Simulation summary

clean (100) surface of TiN, surface Ti atom (bonded to 5 N, and to C of the adsorbate; 0.1 Å below the adsorbate-free surface's top heavy atom) beside intact adsorbed AlEt3, surface concentration Γ = 0.86 nm⁻² by r²SCAN+rVV10 → shortest bond length Ti-N 2.05 Å, longest bond length Ti-N 2.20 Å, bond length Ti-C (to the adsorbate) 2.59 Å